Simulation summary

Yttrium on the titanium site (YTi) in half-Heusler TiPtGe (on 1 of 8 sublattice sites) was studied in B3PW91 (remark: doubtful), where its total spin moment m_s of the cell equals 0.250 μ_B and its largest local spin magnetic moment μ_spin equals 0.028 μ_B. Within HSE06 hybrid DFT, AlB2-type yttrium diboride is found to have a density of states within about 0.4 eV of the Fermi energy of 0.232 states/eV per atom. Within DFT-LDA, Mg2PtAg3O6(100) surface (C2/m) (7.6 Å thick) is found to have a work function φ of 5.89 eV. Within r2SCAN meta-GGA, a sodium substitutional (NaMo) in Mo (molybdenum) (on 1 of 32 sublattice sites) is found to have an a-axis lattice constant of 3.153 Å, a ⟨d_NN⟩ (dopant site, 8-fold coordination) of 2.789 Å and a per-atom volume change ΔV/V_0 of 0.207 %. Nb8Ge (Fmmm) was studied in r2SCAN+rVV10, where its density of states within about 0.2 eV of the Fermi energy equals 0.885 states/eV per atom. Within HSEsol, neutral antisite ruthenium on the aluminum sublattice (RuAl) (next to 2 Co, 4 Rh and 2 Ru) in Ru2Rh3CoAl6 (I4/mmm) (simulation box of 24 atoms) (remark: doubtful) is found to have a total spin moment m_s of the cell of 4.344 μ_B. Y2RuFe3(10-10) surface (P63/mmc) (13.1 Å thick) was studied in r2SCAN meta-GGA (remark: doubtful), where its work function φ equals 2.93 eV. Within DFT (PBEsol), ordered Hf2Pt2Al0.5In0.5Sb (I-4) is found to have a bulk modulus of 152 GPa. Within r2SCAN meta-GGA, MgNiO3(100) surface (Pnma) (5.1 Å thick) is found to have a calculated smallest direct gap of 0.597 eV. Within DFT-LDA, Si substituting for P (site 6 of 6) in GaAl4B3P8 (Cm) (6.25% Si) is found to have a calculated widest DOS gap near the Fermi level E_F of 0.623 eV and a calculated E_gap (HOMO-LUMO) of 0.000 eV. Within r2SCAN meta-GGA, a thin film exposing the (11-20) face of ordered Sc2In0.5Al0.5 (~7 Å thick, outermost Al replaced by Cd) is found to have a density of states within about 0.2 eV of the Fermi energy of 1.367 states/eV per atom. MnCoGe(10-10) surface (P63/mmc) (13.9 Å thick) was studied in DFT-LDA, where its work function φ equals 4.89 eV. A neutral sulfur monovacancy (VS) (site 2 of 6) in CdZn5S6 (Cm) (supercell size: 24 atoms, reference: pure elements) was studied in MACE-MPA-0 (machine-learned potential), where its formation enthalpy equals 3.18 eV. Within DFT (PBEsol), hafnium on the zirconium site (HfZr) (13-fold site) in Zr6ZnN (P-1) (on 1 of 18 sublattice sites) is found to have a substitutional energy of 0.04 eV. Within PBEsol+DMFT, Fe3Sn(111) surface (Pm-3m) (8.6 Å thick) is found to have a largest long-lived d-shell local moment in the paramagnetic state of 2.094 μ_B and a max. instantaneous d moment of 2.489 μ_B. Within r2SCAN meta-GGA, CeZn2Al2 (I4/mmm) is found to have a volume per atom of 19.2 A^3/atom.